{"formula": "vacant O site near the boundary between non-crystalline ZrO2 and non-crystalline SiO2", "case": "1.3 Å into the amorphous ZrO2 from interface 2, at a site bonded to 3 Zr", "xc": "HSE06", "remark": "one site in one model; the defect moves or rebonds away from this site", "net spin moment (charge state +2) [μB]": 0.00, "shortest distance across the vacancy, Zr-Zr (charge state +2) [Å]": 3.16}
{"formula": "regular As-As bond near the Al2O3/As-terminated GaAs(001) interface", "case": "1.5 Å into the GaAs from interface 2, the lower As-terminated (001) face of GaAs against Al2O3, at a site bonded to 1 Al + 1 As + 2 Ga", "xc": "HSE06", "remark": "one site in one model; a charge may be bound only by the small cell", "net spin moment (charge state -1) [μB]": 1, "shortest distance across the site, As-As (charge state -1) [Å]": 2.45, "largest Hirshfeld spin of one atom, on As (charge state -1) [μB]": 0.29}
{"formula": "one B atom on free-standing monolayer h-BN with a 21.8° tilt boundary of pentagons and heptagons, with B-B bonds", "case": "the relaxed defect's two sides differ, and one is called the upper, at the transition state for passing through", "xc": "RPBE-D3(0) on r2SCAN+rVV10 geometries", "remark": "bonds of the sheet break open; the top is no saddle, but the path's highest minimum; changing places with one of the sheet's atoms may be far easier", "net spin moment [μB]": 1}
{"formula": "free-standing 2H-MoTe2 monolayer with an adsorbed Sc atom", "xc": "HSE06", "remark": "the same atoms are lower as another defect; the spin is unsure; may be a broken-symmetry spin state; such sites, shapes and spins missed their lab check", "net spin moment (charge 0) [μB]": 1, "net spin moment (charge -1) [μB]": 2}
{"formula": "interstitial H near the interfaces of the HfO2/SiO2 stack on Si(110)", "case": "0.1 Å into the Si from interface 1, the upper (110) face of Si against SiO2, bonded to 1 O at charge +1, bonded to 1 Si at charge -1", "xc": "HSE06", "remark": "one site in one model; its depth differs with its charge", "net spin moment (charge state +1) [μB]": 0.00, "length of the H atom's shortest bond, to O (charge state +1) [Å]": 0.968, "intrinsic atomic orbital (IAO) charge of the H atom (charge state +1) [e]": 0.44}
{"formula": "interstitial O near SiO2 on Si-strained Si0.5Ge0.5(001)", "case": "0.1 Å into the Si0.5Ge0.5 from interface 1, bonded to 2 Si at charge 0, bonded to 2 Si at charge -2", "xc": "HSE06", "remark": "one site in one model; its rebonding leaves an atom further out short of a bond", "net spin moment (charge state -2) [μB]": 0.00, "length of the O atom's shortest bond, to Si (charge state -2) [Å]": 1.651, "intrinsic atomic orbital (IAO) charge of the O atom (charge state -2) [e]": -0.91}
{"formula": "Ag-for-Pd substitution in suspended single-layer penta-PdS2", "xc": "HSE06", "remark": "such sites, shapes and spins missed their lab check", "net spin moment (charge +1) [μB]": 0.0, "distance from the Ag atom to its nearest neighbour, S (charge +1) [Å]": 2.40, "Bader charge of the Ag atom (charge +1) [e]": 0.56, "net spin moment (charge 0) [μB]": 1, "distance from the Ag atom to its nearest neighbour, S (charge 0) [Å]": 2.46, "Bader charge of the Ag atom (charge 0) [e]": 0.54}
{"formula": "•N≡Si2Ga dangling bond with an added H, near the interface of Si3N4 on polar-face GaN", "case": "1.1 Å into the amorphous Si3N4 from interface 1, the Ga face, (0001), of GaN against Si3N4", "xc": "HSE06", "remark": "one site in one model", "net spin moment (charge state 0) [μB]": 0.00}
{"formula": "an O vacancy with 2 N in place of 2 O beside it near the interface of amorphous Al2O3 on β-Ga2O3(-201)", "case": "1.1 Å into the amorphous Al2O3 from interface 1", "xc": "HSE06", "remark": "one site in one model; the defect moves or rebonds away from this site", "net spin moment (charge state 0) [μB]": 0.00}
{"formula": "C interstitial near the polar-face interfaces of SiO2 on 4H-SiC, model 3", "case": "1.3 Å into the amorphous SiO2 from interface 1, the Si face, (0001), of 4H-SiC against SiO2, bonded to 1 O + 1 Si at charge +2, bonded to 1 O + 2 Si at charge -2", "xc": "HSE06", "remark": "one site in one model", "net spin moment (charge state -1) [μB]": 1, "length of the C atom's shortest bond, to O (charge state -1) [Å]": 1.336, "intrinsic atomic orbital (IAO) charge of the C atom (charge state -1) [e]": -0.39, "largest Hirshfeld spin of one atom, on C (charge state -1) [μB]": 0.51}
{"formula": "single Pt adatom on a freestanding 1T-ZrSe2 monolayer", "xc": "HSE06", "remark": "the spin is unsure; such sites, shapes and spins missed their lab check", "net spin moment (charge +2) [μB]": 2}
{"formula": "Si vacancy near the interface of an Al2O3 layer on 4H-SiC(0001)", "case": "5.9 Å into the 4H-SiC from interface 1, the Si face, (0001), of 4H-SiC against Al2O3, at a site bonded to 4 C", "xc": "HSE06", "remark": "one site in one model", "net spin moment (charge state -1) [μB]": 3, "shortest distance across the vacancy, C-C (charge state -1) [Å]": 3.29, "largest Hirshfeld spin of one atom, on C (charge state -1) [μB]": 0.49}
{"formula": "In on Hf's site near the interface of amorphous HfO2 on amorphous InGaZnO4", "case": "0.4 Å into the amorphous HfO2 from interface 1, at a site bonded to 6 O", "xc": "HSE06", "remark": "one site in one model", "net spin moment (charge state -1) [μB]": 0.00, "length of the In atom's shortest bond, to O (charge state -1) [Å]": 2.004, "intrinsic atomic orbital (IAO) charge of the In atom (charge state -1) [e]": 1.19}
{"formula": "O dangling bond (backed by one Si) with added H near the interface of amorphous SiO2 on monolayer MoS2", "case": "0.5 Å into the amorphous SiO2 from interface 1", "xc": "HSE06+D3(BJ)", "remark": "one site in one model", "net spin moment (charge state 0) [μB]": 0.00}
{"formula": "dangling-bond Si atom (neighbours: two N, one O) exchanged for As, near the interface of Si4O5N2 on Si(001)", "case": "4.1 Å into the amorphous Si4O5N2 from interface 1", "xc": "HSE06", "remark": "one site in one model", "net spin moment (charge state -1) [μB]": 1, "length of the As atom's shortest bond, to N (charge state -1) [Å]": 1.827, "intrinsic atomic orbital (IAO) charge of the As atom (charge state -1) [e]": 0.73, "largest Hirshfeld spin of one atom, on As (charge state -1) [μB]": 0.70}
{"formula": "N interstitial near the SiO2/Si3N4 interface", "case": "1.2 Å into the amorphous SiO2 from interface 1, bonded to 1 N at charge +3, bonded to 3 Si at charge -3", "xc": "HSE06", "remark": "one site in one model; the defect moves or rebonds away from this site", "net spin moment (charge state 0) [μB]": 1, "length of the N atom's shortest bond, to Si (charge state 0) [Å]": 1.714, "intrinsic atomic orbital (IAO) charge of the N atom (charge state 0) [e]": -1.15, "largest Hirshfeld spin of one atom, on N (charge state 0) [μB]": 0.48}
{"formula": "near-interfacial O vacancy in the am-Al2O3/ZnO(11-20) heterostructure", "case": "0.5 Å into the ZnO from interface 1, at a site bonded to 1 Al + 3 Zn", "xc": "HSE06", "remark": "one site in one model", "net spin moment (charge state +1) [μB]": 1, "shortest distance across the vacancy, Zn-Zn (charge state +1) [Å]": 3.28, "largest Hirshfeld spin of one atom, on Zn (charge state +1) [μB]": 0.23}
{"formula": "interstitial O near the interface of SiO2 on the polar faces of GaN", "case": "3.0 Å into the GaN from interface 1, the Ga face, (0001), of GaN against SiO2, bonded to 4 Ga at charge +2, bonded to 3 Ga + 1 N at charge 0", "xc": "HSE06", "remark": "one site in one model", "net spin moment (charge state 0) [μB]": 0.00, "length of the O atom's shortest bond, to N (charge state 0) [Å]": 1.438, "intrinsic atomic orbital (IAO) charge of the O atom (charge state 0) [e]": -0.50}
{"formula": "an O vacancy near the interface of amorphous La2O3 on amorphous HfO2", "case": "2.3 Å into the amorphous HfO2 from interface 1, at a site bonded to 3 Hf", "xc": "HSE06", "remark": "one site in one model", "net spin moment (charge state +2) [μB]": 0.00, "shortest distance across the vacancy, Hf-Hf (charge state +2) [Å]": 3.55}
{"formula": "germanium vacancy (V_Ge) in the vicinity of the Ge(001)-HfO2 interface", "case": "1.8 Å into the Ge from interface 1, the upper (001) face of Ge against HfO2, at a site bonded to 4 Ge", "xc": "HSE06", "remark": "one site in one model; the defect moves or rebonds away from this site", "net spin moment (charge state +3) [μB]": 1, "shortest distance across the vacancy, Ge-Ge (charge state +3) [Å]": 3.36, "largest Hirshfeld spin of one atom, on Ge (charge state +3) [μB]": 0.49}
{"formula": "Ga vacancy with added H near the interface of amorphous SiO2 on β-Ga2O3(-201)", "case": "2.5 Å into the β-Ga2O3 from interface 1", "xc": "HSE06", "remark": "one site in one model", "net spin moment (charge state -1) [μB]": 1, "length of the H atom's shortest bond, to O (charge state -1) [Å]": 0.988, "intrinsic atomic orbital (IAO) charge of the H atom (charge state -1) [e]": 0.40, "largest Hirshfeld spin of one atom, on O (charge state -1) [μB]": 0.75}
{"formula": "missing N atom near the interface of an Al2SiO5 film on GaN(0001)", "case": "3.5 Å into the GaN from interface 2, the N face, (000-1), of GaN against Al2SiO5, at a site bonded to 4 Ga", "xc": "HSE06", "remark": "one site in one model", "net spin moment (charge state -1) [μB]": 0.00, "shortest distance across the vacancy, Ga-Ga (charge state -1) [Å]": 2.70}
{"formula": "vacant O site with NH introduced, near the interface of amorphous SiO2 on amorphous InGaZnO4", "case": "1.6 Å into the amorphous SiO2 from interface 1", "xc": "HSE06", "remark": "one site in one model; the passivant doesn't stay bonded at the defect", "net spin moment (charge state +2) [μB]": 0.00}
{"formula": "one N atom on free-standing monolayer h-BN with a four-atom hole (one N and its three neighbours) whose 6 rim atoms are replaced by O", "case": "where it lands", "xc": "HSE06-D3(BJ) on r2SCAN+rVV10 geometries", "net spin moment [μB]": 3, "calculated gap between the filled and empty levels at Γ (in a periodic sheet of 68 atoms) [eV]": 4.92}